Computed values

1. AuCuAl2Se4 (space group I-4): r²SCAN density 5.720 g/cm³, mean distance to the nearest neighbour 2.431 Å, lattice constant a 5.733 Å, lattice constant c 11.14 Å, mean distance from the Al site to its 4 nearest neighbours 2.406 Å